DFT results

MgCd4O5 (I-4) was studied in GW (G0W0@r2SCAN), where its quasiparticle residue at the top of the valence band equals 0.70, its quasiparticle weight at the conduction band minimum equals 0.78, its calculated band gap with SOC equals 1.65 eV and its calculated E_g^dir (with SOC) equals 1.65 eV.
Within GW (G0W0@HSE06), CdCu2GeSeTe3 (Cm, no. 8) is found to have a quasiparticle residue at the top of the valence band of 0.75 and a quasiparticle weight at the conduction band minimum of 0.77.